DFT results

LAK ΔSCF on r2SCAN geometries run on a-InZnO (In:Zn = 5:1), In atom (with a share of the trapped electrons; neighbours O at 2.13, 2.23 and 2.39 Å; nearest metal In at 2.99 Å; 3.69 Å from the defect) at interstitial H (charge -1; as a hydroxyl; nearest metals Zn at 2.1 Å, In at 2.5 Å, In at 2.5 Å, In at 2.6 Å and In at 3.2 Å) (remark: not checked against measurements; a learned potential made the glass; it may ionize in a larger cell; metals trap two of the electrons, and in HSE06 such forms are almost never as stable as charge +1; without the cell's charged background, about 0.2 eV higher per unit of positive charge) finished: In 3d core-level shift (CLS) from the mean In binding energy in the pristine film = -0.12 eV
LAK ΔSCF on r2SCAN geometries run on non-crystalline InGaZnO4 formed by cooling at 270 kelvin per picosecond, In atom (with a share of the trapped electrons; neighbours O at 2.15, 2.16, 2.27, 2.34 and 2.37 Å; nearest metal Ga at 2.60 Å; 2.34 Å from the defect) at an O vacancy holding one H (charge -1; as H on metal; the missing O was bonded to 1 In, 1 Ga and 2 Zn; nearest metals Ga at 1.9 Å, Zn at 2.1 Å, In at 2.3 Å, Ga at 2.4 Å and Zn at 2.5 Å) (remark: not checked against measurements; a learned potential made the glass; metals trap two of the electrons, and in HSE06 such forms are almost never as stable as charge +1; without the cell's charged background, about 0.2 eV higher per unit of positive charge) finished: In 3d core-level shift (CLS) from the mean In binding energy in the pristine film = -0.72 eV
HSE06 ΔSCF on r2SCAN geometries run on amorphous oxide with a metal composition of In:Ga:Zn = 3:1:2, In atom (neighbours O at 2.08, 2.16, 2.16 and 2.29 Å; H at 1.79 Å; nearest metal In at 2.99 Å; 1.79 Å from the defect) at interstitial H (charge -1; as H on metal; nearest metals In at 1.8 Å, In at 2.1 Å, Zn at 2.6 Å, Ga at 3.1 Å and In at 3.2 Å) (remark: not checked against measurements; a learned potential made the glass; usually not the lowest form at this charge; without the cell's charged background, about 0.2 eV higher per unit of positive charge) finished: In 3d core-level shift (CLS) from the mean In binding energy in the pristine film = 0.07 eV
r2SCAN ΔSCF run on amorphous oxide with a metal composition of In:Ga:Zn = 4:2:3, In atom (neighbours O at 2.10, 2.21, 2.25 and 2.32 Å; H at 1.75 Å; nearest metal Ga at 3.06 Å; 1.75 Å from the defect) at interstitial H (charge -1; as H on metal; nearest metals In at 1.7 Å, In at 2.1 Å, Zn at 2.9 Å, Ga at 3.0 Å and In at 3.1 Å) (remark: not checked against measurements; a learned potential made the glass; usually not the lowest form at this charge; without the cell's charged background, about 0.2 eV higher per unit of positive charge) finished: In 3d core-level shift (CLS) from the mean In binding energy in the pristine film = -0.06 eV
LAK ΔSCF on r2SCAN geometries run on am-In2O3, In atom (neighbours O at 2.12, 2.15, 2.30, 2.33, 2.39 and 2.54 Å; H at 1.84 Å; nearest metal In at 3.14 Å; 1.84 Å from the defect) at an O vacancy holding two H (charge 0; as two H on metals; the missing O was bonded to 4 In; nearest metals In at 2.0 Å, In at 2.2 Å, In at 2.3 Å, In at 2.6 Å and In at 3.7 Å) (remark: not checked against measurements; a learned potential made the glass) finished: In 3d core-level shift (CLS) from the mean In binding energy in the pristine film = 0.28 eV
LAK ΔSCF on r2SCAN geometries run on amorphous oxide with a metal composition of In:Ga:Zn = 5:1:3, In atom (neighbours O at 2.11, 2.12, 2.13, 2.15 and 2.29 Å; nearest metal In at 3.18 Å), sample 4, generated by quenching, no defect introduced (remark: not checked against measurements; a learned potential made the glass) finished: In 3d core-level shift (CLS) from the mean In binding energy in the pristine film = 0.41 eV
r2SCAN ΔSCF run on amorphous oxide with a metal composition of In:Ga:Zn = 3:1:1, In atom (neighbours O at 2.02, 2.07, 2.10 and 2.10 Å; nearest metal Ga at 3.13 Å; 2.7 Å from the defect) at an O vacancy (charge +2; the missing O was bonded to 3 In; nearest metals In at 2.6 Å, In at 2.6 Å, In at 2.7 Å, In at 3.1 Å and In at 3.5 Å) (remark: not checked against measurements; a learned potential made the glass; without the cell's charged background, about 0.2 eV higher per unit of positive charge) finished: In 3d core-level shift (CLS) from the mean In binding energy in the pristine film = 0.71 eV
HSE06 ΔSCF run on a-SiO2/a-InGaZnO4 stack, In atom (bonded to 5 O at 1.98 to 2.24 Å; 2.9 Å from the defect's centre; 0.2 Å into the amorphous SiO2 from the interface) at an O vacancy with added H (charge +1; 0.4 Å into the amorphous SiO2 from the interface) in a stack (remark: atoms' shifts narrowly missed their lab check; one small model of the interface; includes this model's interface dipole) finished: In 3d chemical shift from the average binding energy in the bulk-like region of the amorphous InGaZnO4 in the absence of the defect = 0.92 eV
HSE06 ΔSCF on r2SCAN geometries run on amorphous oxide with a metal composition of In:Ga:Zn = 5:1:6, In atom (with a share of the trapped electrons; neighbours O at 2.07, 2.20 and 2.41 Å; H at 2.19 Å; nearest metal Zn at 2.61 Å; 2.18 Å from the defect) at an O vacancy holding one H (charge -1; as H on metal; the missing O was bonded to 1 In, 1 Ga and 1 Zn; nearest metals Ga at 1.6 Å, In at 2.2 Å, Zn at 2.9 Å, In at 3.3 Å and In at 3.5 Å) (remark: not checked against measurements; a learned potential made the glass; it may ionize in a larger cell; metals trap two of the electrons, and in HSE06 such forms are almost never as stable as charge +1; without the cell's charged background, about 0.2 eV higher per unit of positive charge) finished: In 3d core-level shift (CLS) from the mean In binding energy in the pristine film = -0.49 eV
r2SCAN ΔSCF run on amorphous In-Ga-Zn oxide (In:Ga:Zn = 2:1:1), In atom (with a share of the trapped electrons; neighbours O at 2.11, 2.20, 2.32 and 2.56 Å; nearest metal In at 2.90 Å; 4.99 Å from the defect) at an O vacancy holding one H (charge -1; as H on metal; the missing O was bonded to 3 In and 1 Zn; nearest metals Zn at 1.9 Å, In at 2.2 Å, In at 2.2 Å, In at 2.8 Å and Zn at 3.5 Å) (remark: not checked against measurements; a learned potential made the glass; it may ionize in a larger cell; metals trap two of the electrons, and in HSE06 such forms are almost never as stable as charge +1; without the cell's charged background, about 0.2 eV higher per unit of positive charge) finished: In 3d core-level shift (CLS) from the mean In binding energy in the pristine film = -0.35 eV
HSE06 ΔSCF on r2SCAN geometries run on a-InGaO (In:Ga = 1:1), nearest metal to an H on metal at an O vacancy holding one H (charge +1) (remark: not checked against measurements; a learned potential made the glass; without the cell's charged background, about 0.2 eV higher per unit of positive charge; some sites include a lasting rearrangement of the glass) finished: minimum In 3d core-level binding-energy shift over 4 In sites (relative to the In mean in the defect-free film) = -0.20 eV, In 3d binding energy minus its mean over In atoms in the defect-free film, highest of 4 sites where the atom in question is In = 0.32 eV
LAK ΔSCF on r2SCAN geometries run on amorphous oxide with a metal composition of In:Ga:Zn = 2:2:1, In atom (neighbours O at 2.12, 2.13, 2.13, 2.14, 2.34 and 2.61 Å; nearest metal Ga at 3.18 Å), sample 1, generated by quenching, no defect introduced (remark: not checked against measurements; a learned potential made the glass) finished: In 3d core-level shift (CLS) from the mean In binding energy in the pristine film = 0.23 eV
r2SCAN ΔSCF run on amorphous oxide with a metal composition of In:Ga:Zn = 1:1:2, In atom (with a share of the trapped electrons; neighbours O at 2.12, 2.20, 2.26, 2.28 and 2.32 Å; nearest metal Ga at 2.93 Å; 3.22 Å from the defect) at interstitial H (charge -1; as a hydroxyl; nearest metals Zn at 2.3 Å, In at 2.5 Å, In at 2.8 Å, Zn at 2.8 Å and Ga at 3.1 Å) (remark: not checked against measurements; a learned potential made the glass; it may ionize in a larger cell; metals trap two of the electrons, and in HSE06 such forms are almost never as stable as charge +1; includes a lasting rearrangement of the glass; without the cell's charged background, about 0.2 eV higher per unit of positive charge) finished: In 3d core-level shift (CLS) from the mean In binding energy in the pristine film = -0.74 eV